DFT-r2SCAN run on amorphous In-Ga-Zn oxide (In:Ga:Zn = 4:1:1), In atom (with a share of the trapped electrons; neighbours O at 2.02, 2.14 and 2.19 Å; nearest metal Ga at 2.77 Å; 2.6 Å from the defect) at interstitial H (charge -1; as a hydroxyl; nearest metals In at 2.6 Å, In at 2.6 Å, Zn at 2.7 Å, In at 2.8 Å and In at 2.8 Å) (remark: a learned potential made the glass; metals trap two of the electrons, and in HSE06 such forms are almost never as stable as charge +1) finished: Δns in the atomic sphere relative to the same atom without the defect = 0.14
B3LYP-D4/C-PCM with no outer waters run on water-solvated [RuOF4(HF)] complex, distorted octahedral, triplet finished: length of the shortest Ru–F bond = 1.834 Å, maximum bond length r_max(Ru–F) = 1.884 Å, bond length from Ru to HF = 2.384 Å, d(Ru–O_oxo) = 1.652 Å
rev-vdW-DF2 run on surface decomposition of SiClI3* to SiClI2* + I* on the Si termination of NbSi2(10-12) (remark: this method missed its lab check; the surface itself rearranges) finished: forward activation barrier from the adsorbed reactant = 0.08 eV, apparent activation energy relative to the gas-phase reactant = -0.76 eV
r2SCAN on r2SCAN+rVV10 geometries run on pristine surface of amorphous InGaZnO4, B atom (in BCl2; bonded to 2 Cl, and to O of the surface) of reacted BCl3 (split into BCl2 (on O and Zn) and Cl (on Ga)), θ = 0.86 nm⁻² (remark: one small patch, and a learned potential made the glass; other products may be lower) finished: ground-state partial charge on B from Bader analysis = 2.15 e, atoms-in-molecules (AIM) charge on B with the core vacancy present and its charge counted = 1.25 e, ΔN_Bader of the adsorbate (core-hole state minus ground state, overestimates charge transfer) = 0.57
rev-vdW-DF2 run on CH3CH(CH3)CH2C(CH3)CH3(a) → CH3CH(CH3)CHC(CH3)CH3(a) + H(a) on the Ru(10-15) facet finished: carbon-hydrogen distance in the activated complex (bond being broken) = 1.49 Å, imaginary frequency of the transition state (magnitude, rigid slab) = 742 cm⁻¹, net Bader charge of the adsorbate at the transition state = -0.14 e, ΔE_ZPE‡ for the forward reaction = -0.10 eV
harmonic transition-state theory on optB88-vdW//rev-vdW-DF2 run on MoO2Cl(a) → MoOCl(a) + O(a) on the Mo(110) facet (remark: the same calculation in rev-vdW-DF2 missed its lab check on barriers) finished: log10(kf/s⁻¹) at 200 °C = 9.1, log10(kf/s⁻¹) at 300 °C = 9.8, log10(kf/s⁻¹) at 400 °C = 10.3, log10 of the backward rate constant in site⁻¹ s⁻¹ at 300 °C and unit coverages = 4.3
transition-state theory on ωB97M-V//r2SCAN+rVV10 run on amorphous Si2N2O with surface coverages of 1.7 nm⁻² for NH2, 3.4 nm⁻² for OH and 3.4 nm⁻² for NH, reaction N-H* + Ru(tmm)(CO)3 → N-Ru(CO)3(tmm·H)* (Ru(tmm)(CO)3 = tricarbonyl(trimethylenemethane)ruthenium), at a gas pressure of 10 Pa, in a 1.18 nm² simulation cell (remark: r2SCAN+rVV10 missed its lab check on sticking probabilities; a lower path may exist; its edge-sharing tetrahedra may be unusually reactive; one patch of a glass that a learned potential made; the slab has a lower form; with estimated vibrations) finished: common logarithm of the forward reaction rate coefficient (per second, from the adsorbed state) at 250 °C = -3.6
DFT-PBEsol run on Al4Zr3C6 [R-3m, #166], r2SCAN-relaxed structure finished: ballistic-limit conductance per cross-sectional area, current crossing the (0001) plane = 0.0778 ×10¹⁵ S/m², ballistic-limit conductance per cross-sectional area, current crossing the (10-10) plane = 0.270 ×10¹⁵ S/m², ballistic-limit conductance per cross-sectional area, current crossing the (11-20) plane = 0.276 ×10¹⁵ S/m², ballistic-limit conductance per cross-sectional area, current crossing the (10-11) plane = 0.269 ×10¹⁵ S/m²
optB88-vdW//rev-vdW-DF2 run on atomic I adlayer on the Si-terminated ZrSi2(021) surface (c < a < b), in-plane cell area 0.92 nm² (remark: not checked against measurements) finished: integral formation energy per adsorbate at 1.1 nm⁻², referred to gaseous I2 = -1.88 eV, integral formation energy per adsorbate at 2.2 nm⁻², referred to gaseous I2 = -1.84 eV, integral formation energy per adsorbate at 3.3 nm⁻², referred to gaseous I2 = -1.73 eV, integral formation energy per adsorbate at 4.4 nm⁻², referred to gaseous I2 = -1.64 eV, integral formation energy per adsorbate at 5.5 nm⁻², referred to gaseous I2 = -1.57 eV, integral formation energy per adsorbate at 6.6 nm⁻², referred to gaseous I2 = -1.49 eV
transition-state theory on optB88-vdW//r2SCAN+rVV10 run on methylated amorphous SiO2 (a model of SiOCH), with 2.8 Si-CH3 and 1.4 OH per nm², bis(tert-butylimido)bis(dimethylamido)molybdenum adsorbed, 1.45 nm² cell, gas at 10 Pa (remark: not checked against measurements; one patch of a glass that a learned potential made; the slab may have a lower form) finished: log₁₀ of the equilibrium fractional surface coverage of the undissociated molecule at 250 °C, reactions excluded = -4.2
DFT (LDA) run on HfO2:(Gd,Ta) in the polar Pca2₁ phase, on 6.25% and 6.25% of cation sites respectively, fully relaxed at zero stress, one Hf28Gd2Ta2O64 special quasirandom structure, uniform switching path that exchanges the polar and spacer layers (remark: the same calculation in r2SCAN+rVV10 missed its lab check; another path to the same state is lower; real films switch at far lower fields) finished: intrinsic switching field from the maximum slope of the energy path, forward = 18.8 MV/cm, Ec (intrinsic, max. path slope, backward) = 19.1 MV/cm
DFT-HSE06 run on near-interfacial V_O defect containing 2 added F atoms, a-HfO2 on a-InGa3Zn2O8, in the amorphous HfO2, 1.0 Å away from interface 1 (remark: one site in one model; not checked against measurements) finished: binding energy against dissociation into 2 free F atoms (positive = bound), with charge +1 conserved = 9.22 eV, binding energy against dissociation into 2 free F atoms (positive = bound), with charge 0 conserved = 12.90 eV
r2SCAN+rVV10 run on a free-standing (001) film of 12 cation layers cut from tetragonal (P42/nmc) HfO2, indexed on a 3.6 × 3.6 × 5.2 Å cell, bare (remark: not checked against measurements) finished: cation interlayer distance d_1,2, counted from the surface and averaged over the two sides of the slab = 2.644 Å, cation interlayer distance d_2,3, counted from the surface and averaged over the two sides of the slab = 2.598 Å, cation interlayer distance d_3,4, counted from the surface and averaged over the two sides of the slab = 2.588 Å, cation interlayer distance d_4,5, counted from the surface and averaged over the two sides of the slab = 2.583 Å, cation interlayer distance d_5,6, counted from the surface and averaged over the two sides of the slab = 2.581 Å, cation interlayer distance d_6,7, counted from the surface and averaged over the two sides of the slab = 2.581 Å
r2SCAN-D4/SMD//B3LYP-D4 with no outer waters and a literature proton hydration energy run on acid dissociation [Fe(C2H6O7P2)(OH)(H2O)3] ⇌ [Fe(C2H5O7P2)(OH)(H2O)3]⁻ + H⁺ in water, ligand, in any protonation state: 1-hydroxyethane-1,1-diphosphonate (remark: the same calculation in ωB97M-V/SMD missed its lab check; the method's mean absolute error on like measurements is 4.0 log units) finished: acid dissociation constant (pKa) at 25 °C = 2.0
transition-state theory on HSE06-D3(BJ)//r2SCAN+rVV10 run on Si(110), with one H on each top Si atom, etch step (*Si)(*SiH)2SiH + HBr(g) → (*Si)(*SiH)2SiBr + H2(g) (HBr replacing H), 1.25 nm² cell (remark: r2SCAN+rVV10 missed its lab check on barriers) finished: decadic logarithm of the barrier-crossing frequency per vacant site in s⁻¹ from the gas at 1 Torr and 25 °C = -15.2, decadic logarithm of the barrier-crossing frequency per vacant site in s⁻¹ from the gas at 1 Torr and 250 °C = -7.2, decadic logarithm of the barrier-crossing frequency per vacant site in s⁻¹ from the gas at 1 Torr and 600 °C = -2.9, log10 k (k in s⁻¹, reaction from the adsorbed state, 25 °C) = -8.5, log10 k (k in s⁻¹, reaction from the adsorbed state, 250 °C) = 0.5
DFT-HSE06 run on P_Te point defect in suspended monolayer GaTe (remark: a lower bound, as the guest's own compounds aren't counted; not checked against measurements) finished: neutral formation energy, Ga-rich, with P from black P = 0.37 eV, neutral formation energy, Te-rich, with P from black P = 1.30 eV